Simulation summary

formula	symmetry	case	functional	result
CsLi2SbBr6	R-3	-	r2SCAN	low-frequency dielectric constant 10
hexagonal ordered InGa₀.₅Al₀.₅O₃	#187	(0001) plane strained biaxially by +2.4%	r2SCAN	lattice strain Δd/d_0 of the (0001) planes -2.220 %